Q: What does TASK give for BiHfMg2O6 (R3, rhombohedral) (-1.2% biaxial strain parallel to (0001))?
A: The density of electronic states g(E) within roughly 0.2 eV on either side of the Fermi level is 0.482 states/eV per atom.

Task: estimate the HSE12s result for Al5Cu3Pt2 (P4/mmm, tetragonal) (uniaxial strain ∥ [110]: +3.6%).
Answer: density of electronic states g(E) within roughly 0.2 eV on either side of the Fermi level 0.214 states/eV per atom

Task: estimate the PBEsol result for FeY2C (Immm, orthorhombic) (FM spin arrangement).
Answer: cell volume per atom 20 Å3/atom

Task: estimate the GFN1-xTB (tight binding) result for Nb9V (P4/mmm, tetragonal) (remark: without LO-TO splitting).
Answer: highest-frequency Γ mode without LO–TO splitting 203 1/cm